Calculated properties

Within rev-vdW-DF2, adsorbed F atom on Mo(111) is found to have a d_min(F–Mo), adsorbate F to surface Mo of 1.89 Å.
Tetrakis(dimethylamido)titanium adsorbed on a full inhibitor layer of acetic acid (bound by AcOH + OH* → C2H3O2* + H2O; 3.4 per nm²), less one molecule per cell, on amorphous SiO2 with 4.1×10¹⁴ OH/cm² (lateral cell area: 1.45 nm²) was studied in transition-state theory on r²SCAN+rVV10 (remark: not checked against measurements; one patch of a glass that a learned potential made; the slab has a lower form; with estimated vibrations), where its Arrhenius activation energy for molecular desorption (250 °C) equals 0.70 eV, its log10(A_des / s⁻¹) for molecular desorption at 250 °C equals 18.8, its common logarithm of k_des in s⁻¹ for the molecularly adsorbed species leaving intact at 150 °C equals 10.5 and its common logarithm of k_des in s⁻¹ for the molecularly adsorbed species leaving intact at 250 °C equals 12.1.
Within PBE0-D3(BJ)/SMD//B3LYP-D4, the aqueous cleavage of the Ge-N bond of Ge(OH)3-NHGeH3 (a cluster model of germanium oxynitride) by OH⁻ (associative pathway, 3 additional explicit waters, etchant concentration 1 mol/L) (remark: this method missed its lab check) is found to have an effective activation Gibbs energy at 25 °C (maximum rise above the lowest preceding minimum, reactants included) of 31.7 kJ/mol and a common logarithm of the transition-state theory (TST) rate per bond per second in 1 molar etchant at 25 °C of 7.2.
Within RPBE-D3(0) on r²SCAN+rVV10 geometries, one He atom on free-standing pristine monolayer 1H-WSe2 (in its well within the opening) is found to have a size of the largest atomic moment that opposes the main one (in its PAW sphere) of 0.44 μB and a size of the largest atomic moment (in its PAW sphere) of 0.44 μB.